DFT results

| compound | case | functional | remark | result |
|---|---|---|---|---|
| fluorinated α-Al2O3(0001), with 15.3 bridging F per nm², after adsorbing 5.8 HF per nm² | 1.37 nm² cell | HSE06//r2SCAN+rVV10 | a rebuilt layer, which a real surface needn't reach | valence band maximum of the slab relative to vacuum -9.82 eV; LUMO energy of the slab with respect to the vacuum level -1.80 eV |
| β-Si3N4(0001) with a mixed termination of 6.0 NH2 nm⁻² and 6.0 NH nm⁻² | etch step (*N)2(*NH)SiBr + HF(g) + H2O(g) → (*N)2(*NH)SiF + HBr(g) + H2O(g) (HF replacing Br, with H2O as the proton's relay), periodic slab with a lateral area of 1.50 nm² | r2SCAN+rVV10 | - | highest occupied orbital energy of the initial slab on the absolute vacuum scale -4.57 eV; LUMO level of the slab before the etch step (E_vac = 0) -0.64 eV; E_HOMO of the reacted slab (E_vac = 0, any gas product removed) -4.51 eV; E_LUMO − E_vac of the slab (after the step, any gaseous product desorbed) -0.61 eV |
| α-cristobalite SiO2(101) with 4.9 single silanols per nm² | reaction O-H* + SiH2(NHtBu)2 → O-SiH(NHtBu)2* + H2 (first ligand exchange), 1.63 nm² cell | r2SCAN+rVV10 | - | top of the slab's occupied states referenced to vacuum before the step -8.31 eV; vacuum-aligned lowest empty level of the slab before the surface reaction -1.60 eV; out-of-plane dipole moment change per cell from the starting surface to the transition state (outward positive) 0.30 e Å |
| (0001) facet of LaF3 | lateral cell area of 1.33 nm² | HSE06-D3(BJ)//r2SCAN+rVV10 | - | valence band maximum of the slab relative to vacuum -10.04 eV; LUMO energy of the slab with respect to the vacuum level -1.01 eV |
| Si(100)-2×1 with the dangling bond of every dimer atom saturated by one H | etch step (*O)2(*SiH)SiF + HF(g) + H2O(g) → (*O)(*SiH)SiF2 + *OH + H2O(g) (HF breaking the Si-O back bond, with H2O as the proton's relay; O inserted in two of its back bonds), periodic slab with a lateral area of 1.18 nm² | r2SCAN+rVV10 | its k-points omit Γ, so the gap may be too wide | highest occupied orbital energy of the initial slab on the absolute vacuum scale -5.54 eV; LUMO level of the slab before the etch step (E_vac = 0) -3.76 eV; E_HOMO of the reacted slab (E_vac = 0, any gas product removed) -5.47 eV; E_LUMO − E_vac of the slab (after the step, any gaseous product desorbed) -3.62 eV |
| (111)-oriented germanium in which every top surface atom carries one H atom | etch step (*Ge)3GeF + HF(g) + HF(g) → (*Ge)2GeF2 + *GeH + HF(g) (HF breaking the Ge-Ge back bond, with a second HF as the proton's relay), periodic slab with a lateral area of 1.25 nm² | r2SCAN+rVV10 | its k-points omit Γ, so the gap may be too wide | highest occupied orbital energy of the initial slab on the absolute vacuum scale -4.99 eV; LUMO level of the slab before the etch step (E_vac = 0) -3.50 eV; E_HOMO of the reacted slab (E_vac = 0, any gas product removed) -5.20 eV |
| initially bare m-HfO2(-111) after adsorption of 5.3 HBr/nm² | lateral cell area of 1.31 nm² | r2SCAN+rVV10 | a rebuilt layer, which a real surface needn't reach | valence band maximum of the slab relative to vacuum -7.21 eV; LUMO energy of the slab with respect to the vacuum level -3.77 eV |
| monolayer MoS2 with 2.9 S per nm² replaced by O | lateral cell area of 1.40 nm² | r2SCAN+rVV10 | - | valence band maximum of the slab relative to vacuum -6.09 eV; LUMO energy of the slab with respect to the vacuum level -4.83 eV |
| adsorbate-free monoclinic ZrO2(001) | etch step HF(g) → F (on 1 Zr) + H (on 1 O) (HF splitting its H-F bond, starting over Zr and O), periodic slab with a lateral area of 1.07 nm² | r2SCAN+rVV10 | the surface is metastable, as it has a lower form | highest occupied orbital energy of the initial slab on the absolute vacuum scale -7.34 eV; LUMO level of the slab before the etch step (E_vac = 0) -3.37 eV; change in the slab's outward dipole per simulation cell from the unreacted surface to the products before desorption -0.16 e Å |
| hydroxylated wurtzite ZnO(0001), with 5.6 bridging OH per nm², after adsorbing 7.4 HCl per nm² | 1.08 nm² cell | r2SCAN+rVV10 | a rebuilt layer, which a real surface needn't reach; the polar slab has an unscreened field | valence band maximum of the slab relative to vacuum -6.86 eV; LUMO energy of the slab with respect to the vacuum level -5.00 eV |
| H/4H-SiC(0001) at a coverage of one H on every surface Si site | etch step (*C)3SiH + NF2(g) → (*C)3Si• + NHF2(g) (NF2• taking H), periodic slab with a lateral area of 0.98 nm² | r2SCAN+rVV10 | on the hexagonally stacked one of this polytype's two terraces | E_HOMO of the reacted slab (E_vac = 0, any gas product removed) -5.38 eV; E_LUMO − E_vac of the slab (after the step, any gaseous product desorbed) -3.63 eV; outward dipole difference per cell, μ_final − μ_initial, between the surfaces after and before the step, with any gaseous product desorbed -0.01 e Å |
| (10-10) face of AlN with no preadsorbed species | etch step F2(g) → F (on 1 Al) + F (on 1 N) (F2 breaking its F-F bond), periodic slab with a lateral area of 0.93 nm² | r2SCAN+rVV10 | - | highest occupied orbital energy of the initial slab on the absolute vacuum scale -5.85 eV; LUMO level of the slab before the etch step (E_vac = 0) -2.73 eV; change in the slab's outward dipole per simulation cell from the unreacted surface to the products before desorption -0.40 e Å |
| OH-terminated amorphous TiO2 (4.1 OH nm⁻²) | inhibitor layer of ethanol (bound by EtOH + OH* → C2H5O* + H2O), inhibitor coverage 0.7 nm⁻² (molecules), 1.46 nm² cell | r2SCAN+rVV10 | one patch of a glass that a learned potential made; sensitive to the site | highest occupied level of the slab relative to vacuum -7.45 eV; lowest unoccupied level of the slab relative to vacuum -4.49 eV |
| (11-20) face of 4H-SiC terminated by hydrogen | neutral Ge atom on Si's site, periodic cell with a 1.07 nm² cross section | r2SCAN+rVV10 | its k-points omit Γ, so the gap may be too wide | highest occupied level of the slab (with Ge in the fifth atomic layer, relative to vacuum) -5.44 eV; lowest unoccupied level of the slab (with Ge in the fifth atomic layer, relative to vacuum) -1.91 eV |
| amorphous Si2N2O with 1.7 NH2, 3.4 OH and 3.4 NH per nm² | etch step (*NH)2(*O)Si(OH) + HF(g) → (*NH)2(*O)SiF + H2O(g) (HF replacing OH), at the Si that starts bonded to O at 1.62, O at 1.66, N at 1.70 and N at 1.73 Å, whose 1.62 Å bond breaks, 1.18 nm² cell | r2SCAN+rVV10 | its edge-sharing tetrahedra may be unusually reactive; one patch of a glass that a learned potential made; one site of one small amorphous model; the surface is metastable, as it has a lower form | E_HOMO of the reacted slab (E_vac = 0, any gas product removed) -5.53 eV; E_LUMO − E_vac of the slab (after the step, any gaseous product desorbed) -1.09 eV; outward dipole difference per cell, μ_final − μ_initial, between the surfaces after and before the step, with any gaseous product desorbed 0.04 e Å |
| hydroxylated bixbyite In2O3(111), with 3.4 bridging OH per nm² | etch step HCl(g) → Cl (on 1 In) + H (on 1 O) (HCl splitting its H-Cl bond, starting over In and O), periodic slab with a lateral area of 1.78 nm² | r2SCAN+rVV10 | - | highest occupied orbital energy of the initial slab on the absolute vacuum scale -5.78 eV; LUMO level of the slab before the etch step (E_vac = 0) -4.04 eV; change in the slab's outward dipole per simulation cell from the unreacted surface to the products before desorption -0.36 e Å |